Simulation summary

When solid Hf2(thd)2(OiPr)6 (P-1 molecular solid, Z(prim) = 1, ordered approximant of a disordered structure) is calculated with PBE0-D4//rev-vdW-DF2 (remark: the same calculation in rev-vdW-DF2 missed its lab check on differences between like compounds; melting and decomposition are ignored; this method overstates metal-organics' vapor pressures, on average over tenfold; a very soft mode may overstate the entropy and pressure), the log10 of the vapor pressure in Pa (25 °C) is -5.5, the log10 of the vapor pressure in Pa (200 °C) is 4.4, the log10 of the vapor pressure in Pa (250 °C) is 6.0, the log10 of the vapor pressure in Pa (300 °C) is 7.4 and the sublimation temperature at a vapor pressure of 1 Torr is 416 K. We ran r²SCAN ΔSCF on r²SCAN+rVV10 geometries on a C atom (bonded to H, O and 2 C) of intact adsorbed AlMe2(OiPr) on fully NH-covered TiN(111), with NH on the N sites that continue the bulk lattice (adsorbed at an areal density of 1.08/nm²) (remark: not checked against measurements; an idealized termination; the hole is probably overscreened in this small cell) and found that its core-level C 1s binding-energy shift (relative to C bonded to H, O and 2 C in gaseous AlMe2(OiPr), after adding the adsorbate-free surface's work function) is -2.28 eV and its final-state (screening) part of the C 1s shift (relative to C bonded to H, O and 2 C in gaseous AlMe2(OiPr), after adding the adsorbate-free surface's work function) is -1.10 eV.